DFT results

Formula & Space group & Case & Method & r_min(Sb–Cd), charge state q = -1 [angstrom] & off-center displacement of Sb (charge state -1) [angstrom] \\
\hline
zinc-blende CdTe & No. 216 & Sb_Cd defect & DD-RSH-CAM & 2.84 & 1.09 \\